Computed values

At the DFT (r2SCAN) level, Ti6P2O (C2/m) shows a heat of formation of -1.43 eV/atom.
At the optB88-vdW level, ordered Cd0.5Zn0.5Te (R3m) ((0001) plane strained biaxially by -2%) shows a calculated smallest valence-to-conduction band gap at the same k-point of 0.552 eV.